formula  symmetry  functional  result
ScIn2YN4  R3m, rhombohedral  DFT-PBEsol  hole conductivity effective mass (directional harmonic mean) 0.409 m_e; G_VRH 107.7 GPa; isotropic Young's modulus in the Voigt–Reuss–Hill (VRH) scheme 270.2 GPa; second-order elastic constant C11 348.6 GPa; second-order elastic constant C12 111.1 GPa
Sc3Al3P2O6  C2/m, monoclinic  DFT-PBEsol  hole conductivity effective mass (directional harmonic mean) 0.480 m_e; G_VRH 56.90 GPa; isotropic Young's modulus in the Voigt–Reuss–Hill (VRH) scheme 148.8 GPa; ω_max(Γ) of the simulation cell 623.3 cm⁻¹; Voigt-Reuss-Hill Poisson ratio ν_VRH 0.308; speed of sound (longitudinal, polycrystalline) 7.629 km s⁻¹
Sc4TeSe5  C2  AM05  hole conductivity effective mass (directional harmonic mean) 0.351 m_e; Sc2Se3–Sc2Te3 mixing energy (R-3c endmembers as reference) 14.10 meV/atom
Cu2CdI4  P-42m, tetragonal  GFN1-xTB (tight binding)  hole conductivity effective mass (directional harmonic mean) 1.005 m_e; G_VRH 10.64 GPa; isotropic Young's modulus in the Voigt–Reuss–Hill (VRH) scheme 27.54 GPa; second-order elastic constant C11 30.94 GPa; second-order elastic constant C12 18.43 GPa